According to PBEsol, tetragonal In4CdPd (#123) has a bulk modulus of 58 GPa.